DFT results

Task: estimate the TASK on r2SCAN geometries result for the 4H polytype of SiC (P6₃mc) with nitrogen substituted for 6.25% of its silicon atoms (3.0×10²¹ dopants per cm³) (r2SCAN cell dimensions of the dopant-free crystal, periodic neutral dopants, k site 4-fold coordinated by C, local point group m, spin-orbit effects excluded) (remark: not checked against measurements; another form is close in energy, and other methods may prefer it; one dopant per cell can't show mixed charge states).
Answer: no. of free carriers per dopant (host conduction or valence band) 0.00

Q: What does HSE06 give for missing O atom with H added, near the boundary of amorphous SiO₂ on amorphous InGaZnO₄ (3.3 angstroms inside the InGaZnO₄ (amorphous) from interface 1) (remark: one site in one model)?
A: The net spin polarization N↑ − N↓ in charge state +1 is 0.00 μ_B, the minimum bond length at the H atom (H–In bond), charge state +1 is 1.765 Å and the intrinsic atomic orbital (IAO) partial charge of H in charge state +1 is -0.23 e.

Q: What does rev-vdW-DF2 give for SiCl2N(C(CH3)(NCH3))(CH3) adsorbed on Sc/Si-terminated ScSi(010) (axes c < a < b)?
A: The internal N-Si bond length of the adsorbate is 1.95 Å and the longest Si-Cl bond length in the adsorbate is 2.32 Å.

Task: estimate the LDA result for a coherent rutile TiO₂/SnO₂ multilayer with periodic (100) stacking (P2/m phase, 3/1 stacking of cation planes, no applied stress, in the undistorted rutile frame) (remark: the same calculation in PBEsol on the r2SCAN+rVV10 structure missed its lab check).
Answer: ε∞ along a 6.24, electronic dielectric constant ε∞ along b 6.41 and ε^∞_cc 7.64

Task: estimate the r2SCAN on HSE06 geometries result for As on Al's site in wurtzite AlN (space group P63mc) (charge +1, spin 1/2, about Cs symmetry, nucleus: Al with 4 N at 1.87 to 1.91 Å, 1.91 Å from the atom with the most spin) (remark: this charge is never the stable one; the isotropic part lacks core polarization).
Answer: ²⁷Al isotropic hyperfine coupling constant -8.15 MHz and axial hyperfine coupling constant b of ²⁷Al with A∥ = a + 2b 0.71 MHz

Task: estimate the RPBE result for a perfect crystal of fcc Ir (stretched perpendicular to the (113) plane at 0 K, zero lateral and shear strain, smallest unit cell, which cannot slip, positive values tensile).
Answer: normal stress σn (ε = 0%) 0.1 GPa, normal stress σn (ε = 3%) 15.9 GPa, normal stress σn (ε = 6%) 27.6 GPa, normal stress σn (ε = 9%) 35.9 GPa, normal stress σn (ε = 12%) 41.4 GPa and normal stress σn (ε = 15%) 44.3 GPa

Task: estimate the rev-vdW-DF2 on r2SCAN+rVV10 geometries result for Au/h-BN free-standing monolayer with a pentagon-heptagon grain boundary, tilt angle 21.8°, homoelemental B-B bonds (one Au atom) (remark: not checked against measurements; from below, a trap on the path costs more to leave).
Answer: through-layer migration barrier for an atom landing on the upper face, relative to its landing site 4.59 eV and Eb(bottom→top) through the sheet, referenced to the landing site 3.93 eV

Task: estimate the PBEsol + Boltzmann transport with a constant mean free path result for Li2PdH2 (space group I4/mmm) (r2SCAN structure) (remark: not checked against measurements).
Answer: orbital contribution to the transverse MR ratio (3-axis avg., B·λ = 100 T·nm) 1.0 %, orbital contribution to the transverse MR ratio (3-axis avg., B·λ = 1000 T·nm) 41 %, longitudinal Lorentz-force magnetoresistance Δρ/ρ0 (three-axis mean, B × mean free path = 100 T nm) 1.1 % and longitudinal Lorentz-force magnetoresistance Δρ/ρ0 (three-axis mean, B × mean free path = 1000 T nm) 48 %

Q: What does r²SCAN give for Alᵢ in zinc-blende gallium(III) phosphide (in the lowest-lying minimum on its diffusion path) (remark: a rival form or path lies close; not checked against measurements)?
A: The min eig(Pij), elastic dipole tensor, q = +1, EF − E_VBM = 0 (positive for expansion) is 8.8 eV, the second-largest principal value of the elastic dipole tensor Pij at q = +1 with the Fermi level at the valence band edge (positive sign for expansion) is 11.2 eV and the maximum eigenvalue of the elastic dipole tensor Pij for q = +1 and EF = E_VBM (positive = expansive) is 11.2 eV.

Q: What does B3LYP-D4/C-PCM give for the first transition state in the aqueous cleavage of the Si-N bond of Si(NHSiH3)(OH)2-NHSiH3 (a cluster model of silicon nitride) by HF with H3O⁺ (3 further explicit waters, etchant at 1 mol/L, its parts already together, associative path; at this point: Si-F forms)?
A: The distance between the central Si and the leaving N is 1.693 Å, the imag. freq. (abs. value) is 97 cm-1, the length of the forming Si–F bond is 2.554 Å and the ∠(incoming group···central atom–leaving group) is 79 °.

Task: estimate the PBEsol on HSE06 geometries result for a regular Hf atom (as a self-trapping site) (charge -1; spin moment 1 μB; 2.0 Å into the amorphous HfO2 from the interface; nearest its centre are Hf at 0.0 Å, O at 2.1 Å and O at 2.1 Å) in a stack of amorphous HfO₂ on an amorphous SiO₂ substrate (remark: atoms' shifts narrowly missed their lab check; one small model of the interface; includes a wider rearrangement of the stack).
Answer: defect-induced initial-state Si 2p core-level shift for one atom 3.4 Å from the defect center 0.05 eV, defect-induced initial-state O 1s core-level shift for one atom 3.4 Å from the defect center -0.26 eV, defect-induced initial-state Hf 4f core-level shift for one atom 3.5 Å from the defect center -0.32 eV, defect-induced initial-state O 1s core-level shift for one atom 3.5 Å from the defect center -0.16 eV and defect-induced initial-state O 1s core-level shift for one atom 3.7 Å from the defect center -0.18 eV

Q: What does rev-vdW-DF2 give for HF/H(1 ML, fcc)/Co(0001) (intact molecule, surface coverage 1.19 nm^-2) (remark: not checked against measurements)?
A: The adsorption energy (negative if bound) is -0.12 eV.

Q: What does DD-PBE0 + transition-state theory with r2SCAN prefactors give for O vacancy in low-density a-InGaZnO₄ (density 4.75 g/cm³) (simulation cell of 168 atoms, sample ID 7) (remark: a learned potential made the glass; not checked against measurements)?
A: The activation energy for defect diffusion (charge +2, 100–400 °C) is 1.65 eV and the log₁₀(D₀ / cm² s⁻¹) for charge state +2, 100–400 °C is -3.2.

Task: estimate the ωB97X-D3(BJ) result for the silylation channel of the gas-phase Nb(CH₃O)₅ + Si₂H₆ reaction leading to Nb(CH₃O)₄(SiH₃) + SiH₃OCH₃.
Answer: activation entropy at 298 K and 1 bar relative to the separated reactants on the singlet surface -193.2 J/(mol K) and ΔZPE‡ (singlet, relative to separated reactants) 8.6 kJ/mol

Q: What does HSE06 give for migration of the indium interstitial in A-lanthanum(III) oxide (path: the lowest for long-range travel within one plane, charge +1) (remark: a rival form or path lies close; not checked against measurements)?
A: The lowest eigenvalue of the saddle-point elastic dipole tensor relative to the orientation-averaged ground state (positive for lattice expansion) is -1.0 eV, the ΔP2 (ΔP1 ≤ ΔP2 ≤ ΔP3), principal values of the saddle-point elastic dipole minus the orientation-averaged ground-state dipole, positive = expansive is 9.7 eV and the largest principal value of the saddle-point elastic dipole tensor relative to the orientationally averaged ground-state dipole tensor (positive for lattice expansion) is 19.4 eV.

Task: estimate the r²SCAN result for interstitial P in Mo (space group Im-3m) (most stable site, P next to 6 Mo).
Answer: minimum P-Mo distance 2.16 Å and distance between the P atom and the closest Mo site of the perfect lattice 1.58 Å

Task: estimate the transition-state theory on r2SCAN+rVV10 result for the reaction NH3(g) → NH2* + H* (dissociative adsorption; NH2 goes to the Ga atom and H to the N atom) at two bonded surface atoms (bare Ga and bare N) on clean (10-10) surface of GaN (lateral cell area of 1.32 nm²) (remark: this method missed its lab check on barriers).
Answer: log10 of the rate constant in s⁻¹ from the adsorbed state at 700 °C 9.4, log10 of the rate constant in s⁻¹ from the adsorbed state at 900 °C 10.1 and log10 of the rate constant in s⁻¹ from the adsorbed state at 1100 °C 10.6

Task: estimate the a collision-limit estimate on ωB97M-V//PBE0-D3(BJ) result for the gas-phase reaction InMe2(SiH3) → InMe2 + SiH3 (remark: not checked against measurements).
Answer: upper bound on log10(k∞/s⁻¹) at 200 °C -11.9, upper bound on log10(k∞/s⁻¹) at 300 °C -6.8 and upper bound on log10(k∞/s⁻¹) at 400 °C -3.2

Task: estimate the r2SCAN+rVV10 result for the 180° domain wall on (100) in polar orthorhombic (Pca21) HfO2 (with the tetragonal pattern kept and the polar layers in register, strained across the polar axis by -1.5% along a and 0% along b) (remark: not checked against measurements).
Answer: calculated bandgap (of a single domain, on the supercell's k-mesh) 4.98 eV, calculated bandgap (with the walls, on the supercell's k-mesh) 4.76 eV, VBM shift relative to a single domain 0.07 eV and ΔE_CBM (vs. single domain) -0.14 eV

Task: estimate the rev-vdW-DF2 result for HBr on W(110) precovered with 0.5 ML O in threefold hollow sites, (2×1) cell (coverage 0.88 per nm², reacted: split into Br (on W) and H (on W), 1 Br-H bond opened) (remark: not checked against measurements; other products may be lower).
Answer: ΔE_ads, reactive, from the gas phase (exothermic < 0) -2.09 eV

Task: estimate the a collision-limit estimate on ωB97M(2)//PBE0-D3(BJ) result for the gas-phase reaction BCl3(PMe3) → BCl3 + PMe3 (remark: not checked against measurements).
Answer: upper bound on log10(k∞/s⁻¹) at 200 °C 5.1, upper bound on log10(k∞/s⁻¹) at 300 °C 7.4 and upper bound on log10(k∞/s⁻¹) at 400 °C 9.0

Q: What does harmonic transition-state theory on optB88-vdW//rev-vdW-DF2 give for SiH₂SiH₂(ads) → 2 SiH₂(ads) on CoSi₂(111) with Si termination (remark: the same calculation in rev-vdW-DF2 missed its lab check on barriers; no saddle was found on the path)?
A: The 300 °C reverse rate constant per site at unit coverages, log10(k/s⁻¹) is 12.3.

Q: What does r2SCAN+rVV10 give for tetragonal (P42/nmc) ZrO2 with Gd on 12.5% of the cation sites, Ce on 6.25% of the cation sites and compensating vacancies on 3.12% of the O sites (stress-free, one quasi-random Zr26Gd4Ce2O62 cell) (remark: not checked against measurements)?
A: The shortest edge length of the pseudo-cubic unit cell is 5.151 Å, the bpc (apc ≤ bpc ≤ cpc) is 5.169 Å and the largest pseudocubic lattice parameter is 5.195 Å.

Q: What does harmonic transition-state theory on rev-vdW-DF2 give for the reaction RuCp2* → Ru(Cp)* + (Cp)* on Al-terminated RuAl(100) (remark: this method missed its lab check on barriers; the saddle is mainly another motion than the bond's breaking)?
A: The log10 of the forward rate constant in s⁻¹ at 200 °C is -4.8, the log10 of the forward rate constant in s⁻¹ at 300 °C is -1.9, the log10 of the forward rate constant in s⁻¹ at 400 °C is 0.1, the 300 °C reverse rate constant per site at unit coverages, log10(k/s⁻¹) is -19.7 and the base-10 logarithm of the reactive sticking coefficient at 300 °C is -13.3.